bare Cu(111) surface, tetrakis(dimethylamido)hafnium adsorbed on a full inhibitor layer of HCOOH (bound by HCOOH → CHO2* + ½ H2; 6.7 per nm²), simulation cell cross-section 1.48 nm²
functional: r2SCAN+rVV10
minimum Hf(molecule)–O(inhibitor) distance: 2.31 Å
vertical distance of the precursor's Hf above the undisturbed layer's highest heavy atom: 3.2 Å
adsorbate net charge from Bader analysis: 0.25 e